DFT results

crystal  space group  functional  second-order elastic constant C46 [GPa]
TiGeSe6  C2/m  r²SCAN+rVV10  -3.2